| Crystal | Symmetry | System | Theory | Result |
|---|---|---|---|---|
| Mg2LaPd | Cmcm | Cd(Mg), substituted fraction x = 1/12 | hybrid DFT (HSE06) | DOS near E_F (about ±0.4 eV) 0.460 states/eV per atom |
| LiGe2As3 | Imm2 | - | r2SCAN+D3(BJ) | calculated electronic band gap 0.0 eV |
| Nb3Rh7 | C2/m | - | DFT (PBEsol) | DOS near E_F (about ±0.2 eV) 0.701 states/eV per atom; G_H 131.4 GPa; E_VRH 339.1 GPa; Voigt-Reuss-Hill Poisson ratio ν_VRH 0.290; v_L (polycrystal) 6.239 km s⁻¹; transverse elastic wave velocity in the polycrystal 3.393 km s⁻¹ |
| Hf4Fe | I4/m | (1 0 0) surface plane, t_film = 11.5 Å | DFT-LDA | magnetic moment per atom 0.0 μB per atom |